Computed values

Crystal & Space group & Case & Functional & Remark & Surface energy [J/m2] \\
\hline
MoZn$_{3}$ & P6$_{3}$/mmc & (0001)-oriented surface, 15.5 Å thin film & HSE & doubtful: it includes the strain energy of another functional's geometry & 1.93 \\
CaSn$_{2}$ & R-3m & (11-20)-oriented surface, 4.4 Å thin film & DFT-LDA & doubtful: it includes the strain energy of another functional's geometry & 0.79 \\
CaLaNiCu & Amm2 & (110)-oriented surface, 5.7 Å thin film & GGA-PBEsol & - & 0.70 \\
Ba$_{4}$Sr$_{2}$Ca$_{3}$ & C2/m & (100)-oriented surface, 9.4 Å thin film & GGA-PBEsol & - & 0.44 \\
orthorhombic silver indium disulfide & - & (100)-oriented surface, 14.0 Å thin film & vdW-DF2 & doubtful: it includes the strain energy of another functional's geometry & 0.44 \\
RhPtGe2 & Pmn21 & (010) surface, 11.1 Å film & r²SCAN & - & 2.03 \\
Pt$_{4}$AuSn & P2$_{1}$/m & (001)-oriented surface, 13.8 Å thin film & GGA-PBEsol & - & 1.20 \\
YAg2In & Fm-3m & (110) surface, 9.7 Å film & DFT-LDA & doubtful: it includes the strain energy of another functional's geometry & 1.34 \\